## low-density amorphous structure of InGaZnO₄ at 5.53 grams per cubic centimetre, Zn atom (bonded to 4 O; 3.84 Å from the defect) at an O vacancy holding two H (charge +2; as one H on metal and a hydroxyl; the missing O was bonded to 1 In and 2 Ga; nearest metals Ga at 1.7 Å, In at 2.2 Å, Ga at 2.5 Å, Zn at 3.0 Å and Ga at 3.5 Å)
LAK on r2SCAN geometries results
remark: such values missed their lab check; a learned potential made the glass
⁶⁷Zn NQCC (C_Q): 27.4 MHz